{"formula": "Sc₅Sb₄Te", "sg": "No. 87", "xc": "DFT (r2SCAN)", "volume [Å³ per atom]": 26}
{"formula": "CaCuF₆", "sg": "No. 148", "case": "neutral V_Ca, 32-atom cell, from the pure elements", "xc": "r2SCAN+D3(BJ)", "remark": "doubtful: it includes the strain energy of another functional's geometry", "formation energy [eV]": 13.9}
{"formula": "A15 Mo₃Al", "case": "Ti_Mo, 1 in 24", "xc": "hybrid DFT (HSE06)", "substitution energy [eV]": -0.4}
{"formula": "BaMgPt₂Zn", "sg": "No. 119", "case": "Au_Pt, 1 in 10", "xc": "r2SCAN+SOC", "density of states within about 0.4 eV of the Fermi level [states/eV per atom]": 0.362}
{"formula": "silver indium diselenide", "sg": "No. 166", "xc": "WC", "calculated gap between filled and empty levels [eV]": 0.000}
{"formula": "Pd₅PtGe₈", "sg": "No. 10", "xc": "DFT (PBEsol)", "density [g/cm³]": 9.024, "mean distance to the nearest neighbour [Å]": 2.535, "lattice constant a [Å]": 6.821, "lattice constant b [Å]": 3.925, "lattice constant c [Å]": 9.270, "β of the conventional cell [°]": 104.1}
{"formula": "ErGa", "sg": "No. 63", "xc": "hybrid DFT (HSE06)", "magnetic moment [μB per atom]": 1.6}
{"formula": "niobium metal", "sg": "No. 194", "case": "(10-10) face, 9.4 Å film", "xc": "MACE-MPA-0 (machine-learned potential)", "surface energy [J/m²]": 1.8, "experiment": "Nb (Im-3m): mean surface energy = 2.21 J/m² (at melting point, in vacuum, zero creep)"}
{"formula": "In2SnMoO8", "sg": "Cmmm", "case": "(010) surface, 10.4 Å film", "xc": "DFT (PBEsol)", "ionization energy [eV]": 7.0}
{"formula": "MgSc₂Br₆", "sg": "No. 12", "xc": "N12", "remark": "doubtful: it includes the strain energy of another functional's geometry", "formation energy [eV per atom]": -1.4}
{"formula": "TaRh₂Al", "case": "(110)-oriented slab, about 10 Å thick, with Sn for the outermost Al", "xc": "hybrid DFT (HSE06)", "calculated band gap [eV]": 0.0}
{"formula": "MgTi₂Sn", "sg": "No. 123", "case": "Pb_Mg, 12.5% Pb", "xc": "r2SCAN+SOC", "density of states within about 0.4 eV of the Fermi level [states/eV per atom]": 0.870}
{"formula": "MgZrN₂", "sg": "No. 141", "case": "(110) face, 7.9 Å film", "xc": "HISS", "electron affinity [eV]": 2.3}
{"formula": "TeSe₂", "sg": "No. 5", "case": "free-standing 2D crystal, 1 layer", "xc": "r2SCAN+D3(BJ)+SOC", "electron affinity [eV]": 3.7}
{"formula": "Ti₂IrSi₂", "sg": "No. 127", "case": "(100) face, 6.1 Å film", "xc": "HISS", "remark": "doubtful: it includes the strain energy of another functional's geometry", "surface energy [J/m²]": 2.6}
{"formula": "MgY₃Pd₂CuAl₂", "sg": "No. 38", "case": "neutral Cu_Pd, 36-atom cell, from the pure elements", "xc": "WC", "remark": "doubtful: it includes the strain energy of another functional's geometry", "formation energy [eV]": 1.5}
{"formula": "Ti5Sn", "sg": "Cmmm", "case": "(100) surface, 4.0 Å film", "xc": "hybrid DFT (HSE06)", "calculated band gap [eV]": 0.0}
{"formula": "Mn₃CrPt₁₂", "sg": "No. 229", "xc": "DFT (r2SCAN)", "formation energy [eV per atom]": -0.5}
{"formula": "KBiSSe", "sg": "No. 160", "case": "(11-20) face, 6.2 Å film", "xc": "r2SCAN+rVV10", "electron affinity [eV]": 3.3}
{"formula": "Y₁₀CdAg", "sg": "No. 139", "xc": "PET-MAD-S 1.6 (machine-learned potential)", "bulk modulus [GPa]": 41}
{"formula": "Mg₅PbGe₆O₁₈", "sg": "No. 1", "case": "middle pair", "xc": "DFT (PBEsol)", "remark": "doubtful: the reference from which the result counts may be unsound", "interaction energy of the pair (negative for attraction) [eV]": -1.142}
{"formula": "La₂Rh₃Zn", "sg": "No. 194", "xc": "v2-sregTM", "calculated band gap [eV]": 0.0}
{"formula": "Rh₂Ni₃", "sg": "No. 71", "case": "(001) face, 19.2 Å film", "xc": "HSE12s", "calculated band gap [eV]": 0.0}
{"formula": "InAl₃P₃Sb", "sg": "No. 160", "case": "(11-20) face, 6.1 Å film", "xc": "HSEsol", "electron affinity [eV]": 4.8}
{"formula": "Sc2NbSi2", "sg": "P4/mbm", "case": "Zr substituting for Nb, 1 in 6", "xc": "hybrid DFT (HSE06)", "remark": "doubtful: it includes the strain energy of another functional's geometry", "substitution energy [eV]": -0.1}
{"formula": "nickel pyrovanadate", "sg": "No. 12", "case": "S_O (2-fold site), 1 in 21", "xc": "hybrid DFT (HSE06)", "calculated widest gap near the Fermi level [eV]": 2.417, "calculated gap between filled and empty levels [eV]": 2.417, "net spin moment of the cell [μB]": 12, "largest spin moment on one atom [μB]": 1.762}
{"formula": "CaIn₂PbBr₆", "sg": "No. 146", "xc": "DFT (PBEsol)", "bulk modulus [GPa]": 21}
{"formula": "In₅AlAsP₃Sb₂", "sg": "No. 6", "xc": "DFT (r2SCAN)", "mean distance from P to its 4 nearest neighbours [Å]": 2.577, "mean distance from As to its 4 nearest neighbours [Å]": 2.655}
{"formula": "Ti₄C₂SSe", "sg": "No. 187", "case": "(11-20) face, 6.4 Å film", "xc": "PET-OMat-S (machine-learned potential)", "surface energy [J/m²]": 2.0}
{"formula": "HfNb3In2", "sg": "P1", "xc": "MACE-MPA-0 (machine-learned potential)", "shear modulus (Hill average) [GPa]": 39.18, "Young's modulus (Hill average) [GPa]": 106.5, "highest zone-centre vibration of the computed cell [cm⁻¹]": 175.3, "Poisson's ratio (Hill average)": 0.359, "longitudinal speed of sound in a polycrystal [km/s]": 4.317, "transverse speed of sound in a polycrystal [km/s]": 2.027}
{"formula": "Ta3NbMoS10", "sg": "Cm", "case": "Se substituting for S (site 7 of 10), 1 in 30", "xc": "r2SCAN+SOC", "remark": "doubtful: it includes the strain energy of another functional's geometry", "substitution energy [eV]": 0.5}
{"formula": "Cs₂TlCl₅", "sg": "No. 107", "xc": "PET-OMAD-S+D3(BJ) (machine-learned potential)", "elastic constant C44 [GPa]": 3.69, "Poisson's ratio (Hill average)": 0.365, "longitudinal speed of sound in a polycrystal [km/s]": 2.208, "transverse speed of sound in a polycrystal [km/s]": 1.017, "elastic Debye temperature [K]": 106.4}